DFT (r2SCAN) run on c-silicon, complex formed by substitutional B and interstitial Ni, charge state -1 (remark: such values missed their lab check; one k-point can split like atoms by about 0.3 eV; the frozen core may make Si's shifts 10 to 20% too large) finished: initial-state Si 2p core-level binding-energy shift relative to the perfect crystal, averaged over 3 atoms 2.0 Å from the defect center = -0.22 eV, ΔEB(Si 2p) w.r.t. perfect bulk (initial-state approx., 1 atom, 3.0 Å from defect center) = -0.28 eV, initial-state Si 2p core-level binding-energy shift relative to the perfect crystal, averaged over 3 atoms 3.1 Å from the defect center = -0.25 eV, initial-state Si 2p core-level binding-energy shift relative to the perfect crystal, averaged over 3 atoms 3.7 Å from the defect center = -0.25 eV, initial-state Si 2p core-level binding-energy shift relative to the perfect crystal, averaged over 5 atoms 3.9 Å from the defect center = -0.30 eV, initial-state Si 2p core-level binding-energy shift relative to the perfect crystal, averaged over 3 atoms 4.6 Å from the defect center = -0.33 eV